First-principles data

According to rev-vdW-DF2, the band of the Si-O stretch of OH bonded to Mo and Si (mixed with the bend of OH bonded to Si; motion of the slab's own bonds; 2 modes per cell) at the reacting site after the step Mo(CO)6 → Mo(CO)5* + CO on Q³ α-cristobalite SiO₂(101) surface (4.9 SiOH nm⁻²) (1.6 nm² cell) (remark: such values missed their lab check in r2SCAN+rVV10; the product may have lower forms) has an intensity-weighted band centre (harmonic) of 865 cm-1.